Calculated properties

Calculations on a free-standing 0.21 nm thick (100) film of W2N (I41/amd) (1 atomic layer, 300 K, current along [010]) with r2SCAN meta-GGA (remark: not checked against measurements; magnetic here, unlike the bulk, perhaps spuriously) yield a ballistic conductance per width (Fermi level shifted by -0.2 eV) of 1.90 G₀/nm, a ballistic conductance per width (Fermi level shifted by -0.1 eV) of 1.76 G₀/nm, a ballistic conductance per width (Fermi level shifted by +0.1 eV) of 1.89 G₀/nm and a ballistic conductance per width (Fermi level shifted by +0.2 eV) of 1.80 G₀/nm.

With PBEsol + non-self-consistent spin-orbit coupling on rescaled r2SCAN geometries, we obtain for a free-standing 0.55 nm thick (100) film of iridium monosilicide (IrSi) (Pnma, no. 62) (slab of 6 atomic planes cleaved to leave Si 1.00 Å above the underlying Ir plane on each face, conduction along [001] at 300 K) (remark: not checked against measurements; very sensitive to the Fermi level) a ballistic conductance per width (Fermi level shifted by +0.1 eV) of 5.01 G₀/nm.

Calculations on a free-standing 1.16 nm thick (110) film of Ta2Si (I4/mcm) (11 atomic layers, both faces Ta-terminated and cut 0.75 Å above the next Si layer, 300 K, current along [001]) with PBEsol on rescaled r2SCAN geometries (remark: not checked against measurements) yield a ballistic conductance per width of 10.3 G₀/nm, a ballistic conductance per cross-sectional area of 0.692 ×10¹⁵ S/m², a ratio to the bulk's ballistic conductance per area of 1.38 and a ratio to the bulk's conductivity (at the same constant relaxation time) of 1.17.

With PBEsol + non-self-consistent spin-orbit coupling on rescaled r2SCAN geometries, we obtain for a free-standing 0.8 nm thick (100) film of gold dialuminide (AuAl2) (Fm-3m, no. 225) (5 atomic layers thick, Al-terminated top and bottom, current in the [011] direction at 300 K) (remark: not checked against measurements) a ballistic conductance per width of 7.56 G₀/nm, a ballistic conductance per cross-sectional area of 0.732 ×10¹⁵ S/m², a ratio to the bulk's ballistic conductance per area of 1.10 and a ratio to the bulk's conductivity (at the same constant relaxation time) of 0.721.

With PBEsol on rescaled r2SCAN geometries, we obtain for a free-standing 1.19 nm thick (111) film of gold (Au) (Fm-3m, no. 225) (thickness: 5 atomic layers, top-side adsorbate: ordered F at 6.8 atoms/nm², temperature: 300 K, transport direction: [1-21]) (remark: not checked against measurements) a ballistic conductance per width of 10.9 G₀/nm, a ballistic conductance per cross-sectional area of 0.718 ×10¹⁵ S/m², a ratio to the bulk's ballistic conductance per area of 0.813, a ratio to the bulk's conductivity (at the same constant relaxation time) of 0.658 and a ratio to the clean film's ballistic conductance (along the same crystal direction) of 0.832.

With PBEsol on rescaled r2SCAN geometries, we obtain for a free-standing 1.24 nm thick (111) film of copper (Cu) (Fm-3m, no. 225) (thickness: 6 atomic layers, top-side adsorbate: ordered Cl at 9 atoms/nm², temperature: 300 K, transport direction: [10-1]) (remark: not checked against measurements; the adsorbed atoms are so close that they probably repel and overlap) a ballistic conductance per width (Fermi level shifted by -0.2 eV) of 15.4 G₀/nm, a ballistic conductance per width (Fermi level shifted by -0.1 eV) of 16.3 G₀/nm, a ballistic conductance per width (Fermi level shifted by +0.1 eV) of 15.5 G₀/nm and a ballistic conductance per width (Fermi level shifted by +0.2 eV) of 14.8 G₀/nm.

With RPBE on rescaled r2SCAN geometries, we obtain for a free-standing 1.19 nm thick (101) film of moly disilicide (MoSi2) (I4/mmm, no. 139) (12 atomic layers, Si termination top and bottom, bulk-truncated d_12(Si–Mo) = 0.99 Å, ordered H adatoms (7.4 nm⁻²) on the top face only, 300 K, I ∥ [1-1-1]) (remark: not checked against measurements) a ballistic conductance per width of 4.44 G₀/nm, a ballistic conductance per cross-sectional area of 0.288 ×10¹⁵ S/m², a ratio to the bulk's ballistic conductance per area of 1.98, a ratio to the bulk's conductivity (at the same constant relaxation time) of 1.07 and a ratio to the clean film's ballistic conductance (along the same crystal direction) of 0.705.

With r2SCAN meta-GGA, we obtain for a free-standing 1.34 nm thick (100) film of tantalum(IV) carbide (TaC) (Fm-3m, no. 225) (6 atomic layers thick, [001] transport direction, T = 300 K) (remark: not checked against measurements) a ballistic conductance per width of 14.9 G₀/nm, a ballistic conductance per cross-sectional area of 0.864 ×10¹⁵ S/m², a ratio to the bulk's ballistic conductance per area of 0.918 and a ratio to the bulk's conductivity (at the same constant relaxation time) of 0.837.

Calculations on a free-standing 1.3 nm thick (110) film of scandium trialuminide (Al3Sc) (Pm-3m, no. 221) (9-atomic-layer slab, Al termination on both surfaces, ordered F overlayer adsorbed on the upper one at a coverage of 4.2 atoms/nm², 300 K, current ∥ [1-10]) with RPBE on rescaled r2SCAN geometries (remark: not checked against measurements) yield a ballistic conductance per width (Fermi level shifted by -0.2 eV) of 7.62 G₀/nm, a ballistic conductance per width (Fermi level shifted by -0.1 eV) of 7.80 G₀/nm, a ballistic conductance per width (Fermi level shifted by +0.1 eV) of 7.36 G₀/nm and a ballistic conductance per width (Fermi level shifted by +0.2 eV) of 7.51 G₀/nm.

With r2SCAN meta-GGA, we obtain for a free-standing 1.75 nm thick (001) film of dinickel silicide (Ni2Si) (Pnma, no. 62) (slab of 30 atomic planes cleaved to leave Ni 0.64 Å above the underlying Si plane on each face, conduction along [100] at 300 K) (remark: not checked against measurements) a ballistic conductance per width of 10.5 G₀/nm, a ballistic conductance per cross-sectional area of 0.464 ×10¹⁵ S/m², a ratio to the bulk's ballistic conductance per area of 0.682 and a ratio to the bulk's conductivity (at the same constant relaxation time) of 0.518.

With PBEsol + non-self-consistent spin-orbit coupling on rescaled r2SCAN geometries, we obtain for a free-standing 1.05 nm thick (11-20) film of Pd2Al3 (P-3m1, no. 164) (5 atomic layers thick, [0001] transport direction, T = 300 K) (remark: not checked against measurements) a ballistic conductance per width of 6.12 G₀/nm, a ballistic conductance per cross-sectional area of 0.451 ×10¹⁵ S/m², a ratio to the bulk's ballistic conductance per area of 1.00 and a ratio to the bulk's conductivity (at the same constant relaxation time) of 0.771.

Calculations on a free-standing 1 nm thick (111) film of nickel (Ni) (Fm-3m, no. 225) (5 atomic layers thick, [1-21] transport direction, T = 300 K) with RPBE on rescaled PBEsol geometries (remark: not checked against measurements) yield a ballistic conductance per width of 19.7 G₀/nm, a ballistic conductance per cross-sectional area of 1.49 ×10¹⁵ S/m², a ratio to the bulk's ballistic conductance per area of 0.858, a ratio to the bulk's conductivity (at the same constant relaxation time) of 0.881 and a share of the ballistic conductance in the majority spin channel of 32 %.

Calculations on a free-standing 1.83 nm thick (100) film of tantalum monophosphide (TaP) (I41md, no. 109) (11 atomic layers thick, [001] transport direction, T = 300 K) with PBEsol + non-self-consistent spin-orbit coupling on rescaled r2SCAN geometries (remark: not checked against measurements; functionals differ widely on its moments) yield a ballistic conductance per width (Fermi level shifted by -0.2 eV) of 1.92 G₀/nm, a ballistic conductance per width (Fermi level shifted by -0.1 eV) of 1.66 G₀/nm, a ballistic conductance per width (Fermi level shifted by +0.1 eV) of 2.02 G₀/nm and a ballistic conductance per width (Fermi level shifted by +0.2 eV) of 3.08 G₀/nm.

Calculations on a free-standing 1.45 nm thick (010) film of TiSi (Pnma) (8 atomic layers, 300 K, current along [001]) with RPBE on rescaled r2SCAN geometries (remark: not checked against measurements) yield a ballistic conductance per width (Fermi level shifted by -0.2 eV) of 4.76 G₀/nm, a ballistic conductance per width (Fermi level shifted by -0.1 eV) of 3.65 G₀/nm, a ballistic conductance per width (Fermi level shifted by +0.1 eV) of 5.87 G₀/nm and a ballistic conductance per width (Fermi level shifted by +0.2 eV) of 7.26 G₀/nm.

Calculations on a free-standing 1.68 nm thick (10-10) film of dipalladium silicide (Pd2Si) (P-62m, no. 189) (slab of 21 atomic planes cleaved to leave Pd 0.34 Å above the underlying Si plane on each face, conduction along [1-210] at 300 K) with PBEsol + non-self-consistent spin-orbit coupling on rescaled r2SCAN geometries (remark: not checked against measurements) yield a ballistic conductance per width of 5.66 G₀/nm, a ballistic conductance per cross-sectional area of 0.262 ×10¹⁵ S/m², a ratio to the bulk's ballistic conductance per area of 0.749 and a ratio to the bulk's conductivity (at the same constant relaxation time) of 0.531.

With r2SCAN meta-GGA, we obtain for a free-standing 0.89 nm thick (001) film of Cu3Al (Pmmn) (with the a axis shorter than b, 8 atomic layers, both faces Al/Cu-terminated and cut 0.77 Å above the next Cu layer, 300 K, current along [100]) (remark: not checked against measurements) a ballistic conductance per width of 9.06 G₀/nm, a ballistic conductance per cross-sectional area of 0.785 ×10¹⁵ S/m², a ratio to the bulk's ballistic conductance per area of 0.747 and a ratio to the bulk's conductivity (at the same constant relaxation time) of 0.717.